{"compound": "clean W(110) vs. a-Si3N4 bearing 4.3 NH2/nm² and 4.3 NH/nm²", "system": "initial uptake of Mo(CO)6 after the inhibitor 1-hexyne (100 Pa; a full layer wherever it stays), at 10 Pa precursor", "method": "transition-state theory on optB88-vdW//r2SCAN+rVV10 (no better than guessing on published processes)", "remark": "r2SCAN+rVV10 missed its lab check on sticking probabilities; first steps on ideal surfaces, not a film's selectivity; one patch of a glass that a learned potential made; the slab has a lower form; this approach missed its lab check on selectivity; uptake on W(110) is rough", "log10 of the uptake rate ratio of W(110) to Si3N4 at 150 °C": -48.7, "log10 of the uptake rate ratio of W(110) to Si3N4 at 250 °C": -39.8, "log10 of the uptake rate ratio of W(110) to Si3N4 at 350 °C": -33.8}